DFT results

Task: estimate the DFT (PBEsol) result for Sc3InN4 in I4/mmm.
Answer: theoretical widest gap near the Fermi level 0.523 eV and theoretical gap between filled and empty levels 0.523 eV

Q: What does DFT (PBE) give for the (10-11) surface of ilmenite lithium niobate (8.7 Å film)?
A: The electron affinity is 3.64 eV.
Experimentally, LiNbO3 (R3c) has an electron affinity of 1.5 eV.

Q: What does DFT (PBEsol) give for the neutral Ag vacancy in silver hydride (AgH) in P3m1 (36-atom cell, H-rich)?
A: The defect formation energy is 0.83 eV.

Task: estimate the DFT (PBEsol) result for Al2BaIn2 in Imm2.
Answer: lattice constant a 4.736 Å, lattice constant b 4.745 Å and lattice constant c 11.57 Å

Task: estimate the DFT (PBEsol) result for HfN2Zr in P-6m2 (under -1.2% of biaxial strain in the (0001) plane).
Answer: lattice constant a 3.104 Å and lattice constant c 5.446 Å

Task: estimate the r2SCAN meta-GGA result for the (001) surface of NiPdSi2 in P2_1/m (17.8 Å film).
Answer: work function 4.68 eV

Q: What does HSE06@PBE give for HfSnGe2O8 in I-4m2?
A: The theoretical band gap is 4.20 eV.

Q: What does RPBE give for La on the Ta site in a sheet of S4TaW (1 in 6) (remark: doubtful: it includes the strain energy of another functional's geometry)?
A: The substitution energy is 1.14 eV.

Task: estimate the DFT (PBEsol) result for a neutral In interstitial in InN in F-43m (32-atom cell).
Answer: largest shift of a host atom 0.670 Å

Task: estimate the PET-OMat-S (machine-learned potential) result for the (110) surface of blue gold (AuIn2) (4.6 Å film).
Answer: surface energy 0.50 J/m²

Q: What does DFT (PBEsol) give for the neutral Ge vacancy in Ge3N8Si3 in R3 (28-atom cell) (remark: doubtful)?
A: The largest spin moment on one atom is 0.499 μB.

Q: What does r2SCAN meta-GGA give for the (001) surface of SnZnSi2O6 in C2/c (7.7 Å film)?
A: The surface energy is 0.84 J/m².